Computed values

Within r²SCAN+rVV10, a Ge dopant on a Se site in CdI2-type SnSe2 (1 in every 18 substituted) is found to have a calculated HOMO-LUMO gap of 0.000 eV. MnFe4Ge3 (space group Im-3m) was studied in GGA-PBEsol, where its net magnetization equals 0.38 μB per atom. Zn4SiGe3As8 (space group C2) was studied in HSE06 (remark: doubtful: it includes the strain energy of another functional's geometry), where its excess enthalpy over a mechanical mixture of Ama2 ZnGeAs2 and Ama2 ZnSiAs2 equals 3.816 meV atom⁻¹. Si substituting for In (site 4 of 5) in In5GaTe4Se2 (space group P3m1) (1 in 15) was studied in r²SCAN, where its substitutional energy equals 1.42 eV. Within HSE06, perovskite GdNiO3(100) (space group Pnma) (8.2-Å-thick slab) (remark: doubtful: the result may owe much to the strain of another method's geometry) is found to have an electron affinity χ of 5.76 eV. Within r²SCAN, a neutral native Si interstitial in SrCaZn2Si2 (space group P-3m1) (simulation box of 24 atoms) is found to have a density of electronic states g(E) within roughly 0.4 eV on either side of the Fermi level of 0.312 states/eV per atom. A sheet of Hf2PtSe3Te3 (space group Cm) (2 layers) was studied in r²SCAN+D3(BJ) (remark: doubtful: the cells may differ in a second way, such as a distortion that only some of them made, so their differences needn't come from the stated change), where its electron affinity χ equals 4.47 eV. Within r²SCAN+SOC, IrSn2(311) (space group Fm-3m) (7.7-Å-thick slab) is found to have a density of electronic states g(E) within roughly 0.2 eV on either side of the Fermi level of 0.698 states/eV per atom.